Simulation summary

HSE06 run on C (Fd-3m), Os on C's site, in its lowest form at each charge finished: change in formation energy at a hydrostatic volume change of -1.5% (charge 0) = 608 meV, change in formation energy at a hydrostatic volume change of +1.5% (charge 0) = -592 meV, change in formation energy at -2% biaxial strain in the (001) plane in the most favourable orientation (charge 0) = 1448 meV, change in formation energy at +2% biaxial strain in the (001) plane in the most favourable orientation (charge 0) = -1367 meV, change in formation energy at -1% strain under uniaxial stress along [110] in the most favourable orientation (charge 0) = 352 meV, change in formation energy at +1% strain under uniaxial stress along [110] in the most favourable orientation (charge 0) = -344 meV
ωB97M-V//ωB97X-D3(BJ) run on gas-phase dissociation SiEtCl3⁺ → SiEtCl2⁺ + Cl (remark: not checked against measurements) finished: dissociation energy at 0 K = 1.78 eV
HSE06-D3(BJ)//r2SCAN+rVV10 run on ZrF₄ bulk (C2/c), etch reaction ZrF4(s) + 2 PMe3(g) → ZrF4(PMe3)2(g) (remark: only r2SCAN+rVV10 has a lab check's verdict) finished: overall reaction energy per atom removed = 0.66 eV
LAK on r2SCAN geometries run on As-site-doped InAs (F-43m) with 6.6×10²⁰ Se atoms per cm³ (3.7% of that sublattice), without spin-orbit coupling, r2SCAN+rVV10 cell size and shape kept as before doping, periodically spaced neutral dopants (remark: the same calculation in HSE06 missed its lab check) finished: theoretical change in the band gap on doping (between the host-like band edges) = -0.029 eV